Computed values

transition-state theory on optB88-vdW//r2SCAN+rVV10 gives the reaction RuCp2 → C10H9Ru* + H* (by C-H scission, with the H going to the surface's N; RuCp2 = bis(cyclopentadienyl)ruthenium) at a full inhibitor layer of acetylacetone (enol) (bound by Hacac → C5H7O2* + ½ H2; 3.4 per nm²), less one molecule per cell, on bare TiN(100) (1.78 nm² cell, gas at 10 Pa) (remark: not checked against measurements; the product can fall back, so it assumes a further step that takes 1 s; with estimated vibrations) a log10 of the site-normalized net reaction rate in s⁻¹ at 150 °C, with competing channels neglected of -27.8, a log10 of the site-normalized net reaction rate in s⁻¹ at 250 °C, with competing channels neglected of -24.8 and a log10 of the site-normalized net reaction rate in s⁻¹ at 350 °C, with competing channels neglected of -22.8.

transition-state theory on r2SCAN+rVV10 gives the reaction RuO4 → RuO3* + O* at a full inhibitor layer of CF3COOH (bound by CF3COOH → C2O2F3* + ½ H2; 6.3 per nm²), less one molecule per cell, on Ru (0001), bare (lateral cell area 1.57 nm², under 10 Pa of gas) (remark: not checked against measurements; from a constrained structure, not a true saddle; the inhibitors move aside, over an unknown barrier; the rate leaves out the wait in a deeper state, so may be far too fast; the top may be a constrained point on the way into the layer; with estimated vibrations) a log10 of the site-normalized net reaction rate in s⁻¹ at 150 °C, with competing channels neglected of -5.0, a log10 of the site-normalized net reaction rate in s⁻¹ at 250 °C, with competing channels neglected of -4.0 and a log10 of the site-normalized net reaction rate in s⁻¹ at 350 °C, with competing channels neglected of -3.2.

transition-state theory on rev-vdW-DF2//r2SCAN+rVV10 gives the reaction MoCl5 → MoCl4* + Cl* at a full inhibitor layer of 1-hexene (bound by BuCHCH2 → C6H11* + ½ H2; 3.4 per nm²) on W (110), bare (lateral cell area 1.48 nm², under 10 Pa of gas) (remark: not checked against measurements; from a constrained structure, not a true saddle; other bonds change too; the adsorbed precursor is ionized, so this holds only at about one per cell; the inhibitors move aside, over an unknown barrier; the rate leaves out the wait in a deeper state, so may be far too fast; the top may be a constrained point on the way into the layer; with estimated vibrations) a log10 of the site-normalized net reaction rate in s⁻¹ at 250 °C, with competing channels neglected of 3.5, a log10 of the site-normalized net reaction rate in s⁻¹ at 400 °C, with competing channels neglected of 4.1 and a log10 of the site-normalized net reaction rate in s⁻¹ at 550 °C, with competing channels neglected of 3.9.

transition-state theory on HSE06-D3(BJ)//r2SCAN+rVV10 gives the reaction Ru(tmm)(CO)3 → Ru(tmm)(CO)2* + CO (Ru(tmm)(CO)3 = tricarbonyl(trimethylenemethane)ruthenium) at a full inhibitor layer of benzenethiol (bound by PhSH + NH2* → C6H5S* + NH3; 3.4 per nm²), less one molecule per cell, on amorphous Si<sub>3</sub>N<sub>4</sub> with 4.3 NH<sub>2</sub> and 4.3 NH per 100 Å² of surface (lateral cell area 1.16 nm², under 10 Pa of gas) (remark: not checked against measurements; an unconfirmed saddle; its edge-sharing tetrahedra may be unusually reactive; one patch of a glass that a learned potential made; the slab has a lower form; with estimated vibrations) a log10 of the site-normalized net reaction rate in s⁻¹ at 150 °C, with competing channels neglected of -22.2, a log10 of the site-normalized net reaction rate in s⁻¹ at 250 °C, with competing channels neglected of -18.0 and a log10 of the site-normalized net reaction rate in s⁻¹ at 350 °C, with competing channels neglected of -15.1.

transition-state theory on rev-vdW-DF2//r2SCAN+rVV10 gives the reaction [C4H10O3Si]H* + HfCp(NMe2)3 → [C4H10O3Si]Hf(C5H5)(NMe2)2* + HNMe2 (HfCp(NMe2)3 = (cyclopentadienyl)tris(dimethylamido)hafnium) at a full inhibitor layer of butyltrihydroxysilane (bound by Si(nBu)(OH)3 + OH* → SiC4H11O3* + H2O; 4.2 per nm²), less one molecule per cell, on a-HfO<sub>2</sub> with a surface OH coverage of 6.7 per nm² (lateral cell area 1.19 nm², under 10 Pa of gas) (remark: not checked against measurements; an unconfirmed saddle; one patch of a glass that a learned potential made; the reference layer relaxed to a lower form; the separated products may be too high; with estimated vibrations) a log10 of the site-normalized net reaction rate in s⁻¹ at 150 °C, with competing channels neglected of 2.4, a log10 of the site-normalized net reaction rate in s⁻¹ at 250 °C, with competing channels neglected of 1.1 and a log10 of the site-normalized net reaction rate in s⁻¹ at 350 °C, with competing channels neglected of 0.3.

transition-state theory on optB88-vdW//r2SCAN+rVV10 predicts that the reaction OctSH → C8H17S* + H* (by C-H scission; OctSH = 1-octanethiol) on Mo (110), bare (lateral cell area 1.54 nm², under 10 Pa of gas) (remark: r2SCAN+rVV10 missed its lab check on sticking probabilities; assumes that the H is carried off; with estimated vibrations) has a log10 of the site-normalized net reaction rate in s⁻¹ at 150 °C, with competing channels neglected of 3.1, a log10 of the site-normalized net reaction rate in s⁻¹ at 250 °C, with competing channels neglected of 4.2, a log10 of the site-normalized net reaction rate in s⁻¹ at 350 °C, with competing channels neglected of 4.2 and a log10 of the site-normalized net reaction rate in s⁻¹ at 450 °C, with competing channels neglected of 4.2.

transition-state theory on optB88-vdW//r2SCAN+rVV10 predicts that the reaction O-H* + MoOCl4 → O-MoOCl3* + HCl on a-TiO<sub>2</sub> with a surface OH coverage of 4.1 per nm² (lateral cell area 1.46 nm², under 10 Pa of gas) (remark: r2SCAN+rVV10 missed its lab check on sticking probabilities; a lower path may exist; one patch of a glass that a learned potential made; with estimated vibrations) has a log10 of the site-normalized net reaction rate in s⁻¹ at 150 °C, with competing channels neglected of 4.2, a log10 of the site-normalized net reaction rate in s⁻¹ at 250 °C, with competing channels neglected of 4.1, a log10 of the site-normalized net reaction rate in s⁻¹ at 350 °C, with competing channels neglected of 3.7 and a log10 of the site-normalized net reaction rate in s⁻¹ at 450 °C, with competing channels neglected of 3.1.

transition-state theory on r2SCAN+rVV10 predicts that the reaction [C5H13O2Si]* + Ru(tmm)(CO)3 → [C5H13O2Si]Ru(tmm)(CO)2* + CO (Ru(tmm)(CO)3 = tricarbonyl(trimethylenemethane)ruthenium) at a full inhibitor layer of trimethoxy(propyl)silane (bound by Si(nPr)(OMe)3 + H* → SiC5H13O2* + CH4O; 2.8 per nm²) on a-SiO<sub>2</sub> with a surface OH coverage of 4.1 per nm² (lateral cell area 1.45 nm², under 10 Pa of gas) (remark: not checked against measurements; an unconfirmed saddle; one patch of a glass that a learned potential made; the separated products may be too high; the slab has a lower form; with estimated vibrations) has a log10 of the site-normalized net reaction rate in s⁻¹ at 150 °C, with competing channels neglected of -17.3, a log10 of the site-normalized net reaction rate in s⁻¹ at 250 °C, with competing channels neglected of -14.3 and a log10 of the site-normalized net reaction rate in s⁻¹ at 350 °C, with competing channels neglected of -12.3.

transition-state theory on r2SCAN+rVV10 gives the reaction O-H* + MoCl5 → O-MoCl4* + HCl at a full inhibitor layer of bis(dimethylamino)dimethylsilane (bound by SiMe2(NMe2)2 + H* → SiC4H12N* + C2H7N; 3.1 per nm²), less one molecule per cell, on amorphous Ta2O5 with 4.7 OH per nm² (1.27 nm² cell, gas at 10 Pa) (remark: not checked against measurements; an unconfirmed saddle; one patch of a glass that a learned potential made; other bonds change too; the adsorbed precursor is ionized, so this holds only at about one per cell; the slab has a lower form; with estimated vibrations) a log10 of the site-normalized net reaction rate in s⁻¹ at 250 °C, with competing channels neglected of 4.1, a log10 of the site-normalized net reaction rate in s⁻¹ at 400 °C, with competing channels neglected of 3.7 and a log10 of the site-normalized net reaction rate in s⁻¹ at 550 °C, with competing channels neglected of 3.0.

transition-state theory on HSE06-D3(BJ)//r2SCAN+rVV10 gives the reaction RuCpEt(CO)2 → Ru(C5H5)(CO)2* + Et* (opening one of the surface's Si-Si bonds; RuCpEt(CO)2 = dicarbonyl(cyclopentadienyl)(ethyl)ruthenium) on H-passivated Si(100)-2×1 with each dimer atom bonded to one H (lateral cell area 1.18 nm², under 10 Pa of gas) (remark: r2SCAN+rVV10 missed its lab check on sticking probabilities; with estimated vibrations) a log10 of the site-normalized net reaction rate in s⁻¹ at 150 °C, with competing channels neglected of -20.1, a log10 of the site-normalized net reaction rate in s⁻¹ at 250 °C, with competing channels neglected of -16.4, a log10 of the site-normalized net reaction rate in s⁻¹ at 350 °C, with competing channels neglected of -13.8 and a log10 of the site-normalized net reaction rate in s⁻¹ at 450 °C, with competing channels neglected of -11.9.

transition-state theory on optB88-vdW//r2SCAN+rVV10 predicts that the reaction HfCp(OMe)3 → Hf(C5H5)(OMe)2* + OMe* (HfCp(OMe)3 = (cyclopentadienyl)trimethoxohafnium) on Cu (111), bare (lateral cell area 0.88 nm², under 10 Pa of gas) (remark: r2SCAN+rVV10 missed its lab check on sticking probabilities; crowded by its periodic images; the product can fall back, so it assumes a further step that takes 1 s) has a log10 of the site-normalized net reaction rate in s⁻¹ at 150 °C, with competing channels neglected of -8.9, a log10 of the site-normalized net reaction rate in s⁻¹ at 250 °C, with competing channels neglected of -10.4, a log10 of the site-normalized net reaction rate in s⁻¹ at 350 °C, with competing channels neglected of -11.3 and a log10 of the site-normalized net reaction rate in s⁻¹ at 450 °C, with competing channels neglected of -12.0.

transition-state theory on r2SCAN+rVV10 predicts that the reaction Mo(C6H6)2 → Mo(C6H6)* + C6H6 at a full inhibitor layer of aniline (bound by aniline + OH* → C6H6N* + H2O; 4.5 per nm²), less one molecule per cell, on amorphous Al2O3 with 7.2 OH per nm² (1.11 nm² cell, gas at 10 Pa) (remark: not checked against measurements; a structure isn't fully relaxed; from a constrained structure, not a true saddle; one patch of a glass that a learned potential made; the constraint may raise the top; the slab has a lower form; with estimated vibrations) has a log10 of the site-normalized net reaction rate in s⁻¹ at 150 °C, with competing channels neglected of -50.9, a log10 of the site-normalized net reaction rate in s⁻¹ at 250 °C, with competing channels neglected of -41.0 and a log10 of the site-normalized net reaction rate in s⁻¹ at 350 °C, with competing channels neglected of -34.2.

transition-state theory on rev-vdW-DF2//r2SCAN+rVV10 gives the reaction Ru(cymene)(chd) → C16H21Ru* + H* (by C-H scission; Ru(cymene)(chd) = (1,3-cyclohexadiene)(p-cymene)ruthenium) on amorphous WO3 with 4.1 OH per nm² (a model of tungsten's native oxide) (1.46 nm² cell, gas at 10 Pa) (remark: this method missed its lab check on sticking probabilities; a lower path may exist; an electron probably moves on adsorption; one patch of a glass that a learned potential made; the adsorbed molecule is an ion; the product can fall back, so it assumes a further step that takes 1 s; with estimated vibrations) a log10 of the site-normalized net reaction rate in s⁻¹ at 150 °C, with competing channels neglected of -19.0, a log10 of the site-normalized net reaction rate in s⁻¹ at 250 °C, with competing channels neglected of -18.4, a log10 of the site-normalized net reaction rate in s⁻¹ at 350 °C, with competing channels neglected of -18.0 and a log10 of the site-normalized net reaction rate in s⁻¹ at 450 °C, with competing channels neglected of -17.7.